DFT results

compound; space group; theory; remark; mean distance from the Bi site to its first shell of neighbours [Å]
monoclinic Bi₂STe₂; Cm; r2SCAN+D3(BJ); -; 2.954
rhombohedral ordered Na₀.₅Li₀.₅BiO₃; R3; DFT (PBEsol); doubtful: the result may have an error that comes from the set-up or the analysis; 2.116